First-principles data

DFT-PBEsol run on single W adatom on TiN(111), with a full layer of O in the places of the next N, and H on one O in three, unreacted with the surface (remark: the same calculation in r2SCAN+rVV10 missed its lab check; rests on an intact structure that is metastable against reacting with the surface; an idealized termination) finished: adsorption energy relative to the isolated gas-phase atom (positive = exothermic) = 3.66 eV
DFT (r2SCAN) run on peroxide defect formed by hole self-trapping (charge state +2) in amorphous In-Ga-Zn-O (In:Ga:Zn = 2:1:1), on atoms within a few Å of an O site at the top of the valence band, originally bonded to Ga at 1.94 Å, Zn at 1.95 Å, In at 2.06 Å, Fermi level at the conduction band minimum, against the perfect film (remark: a learned potential made the glass; not checked against measurements, and a related check on crystals missed; one site in one model) finished: energy of formation for charge state +2 = 2.37 eV
DFT (LDA) run on rutile TiO2 with 2 Ga for Ti and 2 interstitial Li in 8 formula units, lowest arrangement found, stress-free, space group C2 (remark: not checked against measurements; functionals give different forms of the rutile cell) finished: calculated energy gap = 2.24 eV
optB88-vdW//rev-vdW-DF2 run on CH₃CH₂CH₂* ⟶ CH₃CH₂CH* + H* dissociation on the mixed Ru/Si-terminated (110) facet of RuSi (CsCl type) (remark: the same calculation in rev-vdW-DF2 missed its lab check) finished: activation energy from the adsorbed reactant = 0.81 eV
hybrid DFT (HSE06) run on diamond cubic Si [Fd-3m], S on Si's site next to Sn on Si's site, net spin 0 μB at charge +2 and 1 μB at charge +1 (remark: other motions may carry the capture; such barriers missed their lab check, and real ones can be far lower) finished: nonradiative electron capture barrier in the Marcus approximation, charge state +2 before capture = 1.91 eV
r²SCAN ΔSCF on r²SCAN+rVV10 geometries run on clean MgO(100) surface, Cl atom (bonded to Al) of intact adsorbed AlCl3, coverage 0.71 per nm² (remark: its lab check passed, but had no case like this) finished: Cl 2p3/2 BE (vs. E_vac of the adsorbate-free surface, one-point calibration to experiment) = 203.78 eV
DD-PBE0 on HSE06 geometries run on m-O₂Zr, oxygen divacancy (VO–VO), charge +1, spin 1/2, on the O site with 4 Zr at a mean 2.21 Å and the O site with 3 Zr at a mean 2.09 Å, about C1 symmetry, nucleus: Zr with 7 O at 2.05 to 2.28 Å, 6.3 Å from the atom with the most spin (remark: hardly checked against measurements for such a metal; much of the isotropic part may be the PAW potential's error; the isotropic part is numerically unsure by about 3 MHz; the orbital term is left out, and may be large; the isotropic part lacks core polarization) finished: isotropic hyperfine parameter a for zirconium-91 = -6.69 MHz
ωB97M-V/SMD//B3LYP-D4 run on intermediate in the aqueous cleavage of the Si-C bond of Si(OH)3-C≡CH (a cluster model of a low-k film, as made or after a plasma) by water, 3 further explicit waters, in pure water, associative path; at this point: adduct finished: WBI of the Si–C bond to the leaving group = 0.65, central Si atomic charge (IAO) = 1.76 e, IAO charge on the leaving C = -0.45 e
r²SCAN+rVV10 run on otherwise clean Si(111)-2×2 with adatoms, reaction Cl* + H* → HCl(g) (recombinative desorption) at an adatom and the nearest rest atom (Si-Cl and Ge-H), 1.54 nm² cell finished: zero-point correction to the activation barrier = -0.11 eV, ZPE contribution to the reaction energy, taken to the separated products = -0.08 eV
r²SCAN+rVV10 run on SiMe3(NHSiMe3) adsorbed on α-cristobalite SiO2(101) with 2.4 OSiMe3 and 2.4 OH per nm², coverage 0.61 per nm², intact (remark: not checked against measurements; one of several forms of this termination) finished: binding energy to the surface (negative if bound) = -0.51 eV
r²SCAN ΔSCF on r²SCAN+rVV10 geometries run on clean (0001)-oriented α-Al₂O₃ surface, C atom (in C2H5; bonded to 3 H and C) of reacted GaEt3 (split into C4H10Ga (on Al and O) and C2H5 (on Al)), coverage 0.73 per nm² (remark: not checked against measurements; other products may be lower) finished: ΔEB(C 1s) relative to C bound to 3 H and C in the free Ga(C2H5)3 molecule = -1.20 eV, initial-state part of the C 1s shift (relative to C bonded to 3 H and C in gaseous GaEt3) = -0.32 eV, final-state (screening) part of the C 1s shift (relative to C bonded to 3 H and C in gaseous GaEt3) = -0.88 eV
optB88-vdW//rev-vdW-DF2 run on Ti(CH3CH(CH2)CH3)Cl3 adsorbed on Al-terminated γ-TiAl(110) (remark: the same calculation in rev-vdW-DF2 missed its lab check) finished: E_f (vs. Ti(s), CH₄(g), HCl(g), H₂(g)) = -3.73 eV
LAK on r²SCAN geometries run on amorphous InGaZnO4, O atom (neighbours Zn at 1.94 Å (which has 3 O), Zn at 1.98 Å (4 O), Zn at 2.01 Å (3 O), Zn at 2.04 Å (5 O); 2.34 Å from the defect) at an O vacancy (charge +1; the missing O was bonded to 1 In, 1 Ga and 2 Zn; nearest metals Zn at 1.6 Å, Ga at 1.9 Å, Zn at 2.3 Å, In at 3.0 Å and Ga at 3.2 Å) (remark: not checked against measurements; a learned potential made the glass; the structure isn't a minimum in HSE06; this form is never the stable one in HSE06) finished: A_iso(¹⁷O) = -72.5 MHz, smallest-magnitude principal value of the ¹⁷O hyperfine tensor = -63.9 MHz, ¹⁷O hyperfine coupling Ayy (intermediate-magnitude principal value) = -64.0 MHz, largest-magnitude principal component of the oxygen-17 hyperfine interaction = -89.7 MHz
RPBE//rev-vdW-DF2 run on NH₃* + O* → NH₂* + OH* over Ru(101̄5) at an O precoverage of 8.9 per nm², 1.35 nm² cell (remark: the layer rearranges into a higher form than its reference, and a lower one may exist; the search may have missed a lower arrangement of the layer) finished: E_act vs. separately adsorbed reactants = 1.10 eV, reverse activation energy relative to the separately adsorbed products = 1.58 eV, difference in gas-referenced transition-state energy between the covered and clean surfaces (covered − clean) = 1.65 eV
r²SCAN on HSE06 geometries run on HfO2 [Pca21], N on O's site, charge 0, spin 1/2, on the O site with 3 Hf at a mean 2.10 Å, about C1 symmetry, nucleus: O with 4 Hf at 2.12 to 2.26 Å, 2.8 Å from the atom with the most spin (remark: the electron may be partly the host's own) finished: nuclear quadrupole coupling constant of ¹⁷O = -1.15 MHz, site spin magnetisation (Voronoi-cell integration) = 0.027 electrons
DFT (r2SCAN) run on Rh [Fm-3m], free-standing 0.76 nm thick (100) film, 4 atomic layers, with 6.9 Cl atoms/nm² adsorbed in an ordered layer on the top face, 300 K, current along [011] (remark: not checked against measurements) finished: ballistic conductance per unit width = 14.0 G₀/nm, ballistic electrical conductance divided by cross-section area = 1.42 ×10¹⁵ S/m², ballistic conductance per area normalized to the bulk value = 0.614, conductivity relative to bulk at the same constant relaxation time = 0.366
PBEsol on HSE06 geometries run on SiO₂-capped Si₀.₇₅Ge₀.₂₅(110) pseudomorphically strained to silicon, Si vacancy (charge 0; 4.5 Å into the Si0.75Ge0.25 from the interface; nearest its centre are Ge at 2.0 Å, Si at 2.0 Å and Si at 2.4 Å) in a stack (remark: atoms' shifts narrowly missed their lab check; one small model of the interface) finished: change in Si 2p binding energy on introducing the defect (initial-state model, 2-atom average at 3.8 Å from the defect centre) = 0.03 eV, change in Ge 2p binding energy on introducing the defect (initial-state model, 2-atom average at 3.9 Å from the defect centre) = -0.01 eV, defect-induced Si 2p core-level binding energy shift (initial-state approximation, mean of 2 atoms at 3.9 Å from the defect centre, lower-valued of 2 groups there) = -0.08 eV, defect-induced ΔEB(Si 2p) (initial state, averaged over 2 atoms 3.9 Å from the defect center, higher of 2 distinct values there) = -0.04 eV, defect-induced initial-state Si 2p binding-energy shift for one atom 4.0 Å from the defect center (lower-valued of 2 site types at that distance) = -0.10 eV, initial-state ΔBE(Si 2p) due to the defect (single atom, higher ΔBE of 2 site types 4.0 Å from defect center) = -0.02 eV
PBE0-D3(BJ)/SMD//B3LYP-D4 run on HF₂⁻ attack on Zn(OH)(H₂O)₂–OGa(OH)₂(H₂O) with Zn–O bond rupture in water (molecular model of indium, gallium, zinc or tin oxides such as IGZO or ITO), 3 further explicit waters, etchant at 1 mol/L, a path on which the metal first binds the new group (remark: this method missed its lab check; includes the metal's uptake of water; the metal may hold too few waters; forms with a further bridge, which can be much lower, were left out) finished: relative free energy of the product complex (PC) at 25 °C, with the sum of the isolated reactants set to zero = -8.5 kJ mol⁻¹
B2GP-PLYP-D3(BJ)//ωB97X-D3(BJ) run on dissociative electron attachment to gas-phase Al(SiH₃) giving Al⁻ + SiH₃ (remark: not checked against measurements) finished: thermodynamic threshold (T = 0 K) = 2.08 eV
HSE06 on r²SCAN geometries run on amorphous In-Zn oxide (In:Zn = 1:5), Zn atom (bonded to 4 O at 1.93 to 2.00 Å) (the lower in coupling of 2 such), defect-free, quenched sample 2 (remark: such values missed their lab check; a learned potential made the glass) finished: zinc-67 quadrupolar coupling C_Q = -8.6 MHz
RPBE + Boltzmann transport with electron-phonon scattering run on B2 AlY (remark: the same calculation in r2SCAN missed its lab check on Hall coefficients for a constant mean free path; the phonons aren't converged) finished: weak-field ordinary Hall coefficient at 295 K = -4.86 ×10⁻¹⁰ m³/C, μ_Hall (T = 295 K, e-ph scattering only) = 22 cm2/V·s
hybrid DFT (HSE06) run on trivalent silicon defect bonded to three oxygen atoms near the SiO₂/Si(001) interface in model 2, 2.6 Å into the amorphous SiO2 from interface 1, total charge +1, reaction: Si-H + H on an anion → bare Si + H2 (remark: one path at one site in one model; this method missed its lab check) finished: backward barrier = 0.31 eV
r²SCAN-D4//ωB97X-D3(BJ) run on H atom elimination from C₂H₂ upon gas-phase electron capture to leave the C₂H⁻ anion, parent molecule: acetylene (remark: not checked against measurements) finished: thermodynamic threshold (T = 0 K) = 2.68 eV
optB88-vdW//rev-vdW-DF2 run on SiCl₃OC(CH₃)(CHC(CH₃)(O)) surface species on Co/Si-terminated CoSi(100) (remark: the same calculation in rev-vdW-DF2 missed its lab check; a lower, chelated state may have been missed) finished: ΔE_ads (negative for stable adsorption) = -2.23 eV, formation energy w.r.t. CH₄(g), H₂O(g), SiH₄(g), HCl(g) and H₂(g) = 0.05 eV